Computed values

Crystal  Space group  Theory  Result
AuNp(PO₄)₂  P1̄, #2  r2SCAN+U  average Bader volume of Au 32.5 Å³; average Bader volume of Np 15.4 Å³; average Bader volume of P 2.9 Å³; average Bader volume of O 16.9 Å³
Pt2SnGe2  C2/m  DFT (r2SCAN)  plasma frequency 5.38 eV; root mean square (RMS) electron velocity on the Fermi surface 7.61 ×10⁵ m/s; ρ·λ 14.0 ×10⁻¹⁶ Ω m²; lowest plasma frequency ω_p 4.85 eV; plasma frequency along the direction where it is highest 5.87 eV; product of bulk resistivity and mean free path (ρ_0λ) along the optimal axis 12.8 ×10⁻¹⁶ Ω m²
C₁₀H₁₆Br₄Se  C2/c, #15  r2SCAN+rVV10  number of 2p electrons per carbon atom in filled states 3.2; number of 1s electrons per hydrogen atom in filled states 0.7; occupied H 1s band center relative to the valence band maximum -4.61 eV; number of 4p electrons per selenium atom in filled states 3.4; number of 4p electrons per bromine atom in filled states 5.3; occupied Br 4p band center relative to the valence band maximum -1.19 eV
Sn₈Sb₃  R3̄m, #166  r2SCAN+rVV10  mean net atomic charge of Sn from Bader analysis 0.14 e; mean net atomic charge of Sb from Bader analysis -0.37 e
anti-Ruddlesden-Popper Sr4Sb2O  I4/mmm  r2SCAN+rVV10  VB1–VB2 splitting 0.00 eV
LaTiNbO₆  Pna2₁, #33  DFT (r2SCAN)  absolute value of eQV_zz/h at the titanium nucleus 11.5 MHz; maximum titanium nuclear quadrupole resonance (NQR) frequency 2.33 MHz; niobium electric field gradient (V_zz) -4.76 ×10²¹ V/m²; EFG asymmetry (Nb) 0.87; absolute value of eQV_zz/h at the niobium nucleus 36.8 MHz; maximum niobium nuclear quadrupole resonance (NQR) frequency 5.74 MHz
La2Cu3InGe4  P-4m2  DFT (r2SCAN)  E_f -0.5 eV per atom
TaW₂MoB₄  Pmm2, #25  DFT (r2SCAN)  plasma frequency 6.04 eV; root mean square (RMS) electron velocity on the Fermi surface 6.76 ×10⁵ m/s; ρ·λ 9.65 ×10⁻¹⁶ Ω m²; lowest plasma frequency ω_p 5.66 eV; plasma frequency along the direction where it is highest 6.72 eV; product of bulk resistivity and mean free path (ρ_0λ) along the optimal axis 7.35 ×10⁻¹⁶ Ω m²
Ca₅Sn₄  Pnma, #62  DFT (r2SCAN)  total spin magnetization with SOC 0.18 μB per formula unit
TaNbPtAu  P4mm, #99  DFT (r2SCAN)  plasma frequency 3.39 eV; root mean square (RMS) electron velocity on the Fermi surface 2.68 ×10⁵ m/s; ρ·λ 12.7 ×10⁻¹⁶ Ω m²; lowest plasma frequency ω_p 2.29 eV; plasma frequency along the direction where it is highest 3.83 eV; product of bulk resistivity and mean free path (ρ_0λ) along the optimal axis 10.2 ×10⁻¹⁶ Ω m²
Rb₄HfO₄  P1̄, #2  r2SCAN shifted to the HSE06 gap  n_∞ 1.67; ε_∞ 2.80; refractive index n (λ = 589 nm) 1.70; birefringence in the long-wavelength limit 0.010; birefringence at a wavelength of 589 nm 0.011; Abbe coefficient 40
Ca₆SbAs₃  Cmc2₁, #36  hybrid DFT (HSE06)  computed E_g 1.3 eV
In₂UI₈  C2/m, #12  r2SCAN+rVV10  average Bader volume of In 26.2 Å³; average Bader volume of U 22.3 Å³; average Bader volume of I 51.3 Å³
GdMgFe₂O₆  P1, #1  r2SCAN+U  electron DOS mass m_de 2.0 m_0; effective density of states in the conduction band at room temperature 7.2e+19 per cm³; energy distance to the next-lowest conduction band with the same spin orientation 0.32 eV; E_CBM(opposite spin) − E_CBM 0.81 eV; effective mass (holes) 1.4 m_0; hole density-of-states effective mass 2.2 m_0
ThSe₂Br₂  C2/m, #12  hybrid DFT (HSE06)  computed E_g 2.3 eV
GaAlCrF₆  C2, #5  r2SCAN+U  atomic volume 15 Å^3/atom